DFT results

Q: What does SOGGA give for Ir6CoNi in C2/m (spins 120° spiral)?
A: The electronic density of states near the Fermi level (within about 0.4 eV) is 1.199 states/eV per atom, the maximum local spin moment is 0.360 μ_B and the relative energy vs. the run started with all spins parallel is 3.853 meV per Co atom.

Q: What does r2SCAN+SOC give for Ag1 Au7 Cu1 Sn2 in Cm, No. 8?
A: The electronic density of states near the Fermi level (within about 0.4 eV) is 0.311 states/eV per atom.

Q: What does PBEsol give for Al5 Ir6 Li1 in Cmmm, No. 65 (uniaxially strained by +1.5% along [001])?
A: The electronic density of states near the Fermi level (within about 0.4 eV) is 0.206 states/eV per atom and the uniaxial normal stress (compression negative) is 4.742 GPa.

Q: What does HSE06 give for Al3 Cu6 Nb1 Ti2 in P4/mmm, No. 123 (ε_biax = -1% in the (001) plane)?
A: The electronic density of states near the Fermi level (within about 0.4 eV) is 0.383 states/eV per atom, the spin polarisation of the electronic states near the Fermi level is 1.82 %, the maximum local spin moment is 0.854 μ_B, the strain energy is 0.857 meV/atom and the average in-plane normal stress (+ tensile, − compressive) is -1.188 GPa.

Task: estimate the MS-B86bl result for Co1 Ni1 Ta4 in Cccm, No. 66.
Answer: electronic density of states near the Fermi level (within about 0.4 eV) 0.889 states/eV per atom

Q: What does r2SCAN give for Fe1 Si3 Zr2 in P6_3/mmc, No. 194?
A: The electronic density of states near the Fermi level (within about 0.4 eV) is 0.631 states/eV per atom, the G_Hill is 109.0 GPa, the VRH-averaged elastic modulus E is 271.2 GPa, the elastic constant C11 is 297.2 GPa, the elastic constant C12 is 103.1 GPa and the elastic constant C13 is 106.0 GPa.

Q: What does HSEsol give for Ba3Sr3Ir3Al2Ga in Cm (+0.8% uniaxial strain along [010])?
A: The electronic density of states near the Fermi level (within about 0.4 eV) is 0.660 states/eV per atom, the strain energy is 0.297 meV/atom and the uniaxial normal stress (compression negative) is 0.318 GPa.

Q: What does PBEsol give for Co5 Si6 in Immm, No. 71?
A: The electronic density of states near the Fermi level (within about 0.4 eV) is 0.539 states/eV per atom, the spin polarisation of the electronic states near the Fermi level is -14.95 %, the G_Hill is 63.25 GPa, the VRH-averaged elastic modulus E is 172.6 GPa, the maximum local spin moment is 0.506 μ_B and the Poisson's ratio (Hill) is 0.364.

Task: estimate the vdW-DF result for Mo1 Pt3 S8 in C2/m, No. 12.
Answer: electronic density of states near the Fermi level (within about 0.4 eV) 0.315 states/eV per atom

Task: estimate the PBEsol result for Cu5 O12 V4 in C2/c, No. 15.
Answer: electronic density of states near the Fermi level (within about 0.4 eV) 0.533 states/eV per atom, spin polarisation of the electronic states near the Fermi level 39.49 % and maximum local spin moment 0.453 μ_B

Q: What does LDA give for U2Ni3Al in P63/mmc (+2.4% uniaxial strain along [11-20])?
A: The electronic density of states near the Fermi level (within about 0.4 eV) is 1.922 states/eV per atom, the spin polarisation of the electronic states near the Fermi level is 12.39 % and the maximum local spin moment is 0.609 μ_B.

Q: What does LAK give for Au1 Ni3 Sn2 in P6_3/mmc, No. 194?
A: The electronic density of states near the Fermi level (within about 0.4 eV) is 0.510 states/eV per atom.